First-principles data

MEAM (force field) gives 24R-silicon carbide (+1% biaxial strain in the (0001) plane) an energy relative to the unstrained cell of 3.498 meV/atom and a mean in-plane stress, positive in tension of 5.347 GPa.

MACE-MPA-0 (machine-learned potential) predicts that InAlSb2 (P-4m2) (+2% biaxial strain in the (110) plane) has an energy relative to the unstrained cell of 4.356 meV/atom and a mean in-plane stress, positive in tension of 1.048 GPa.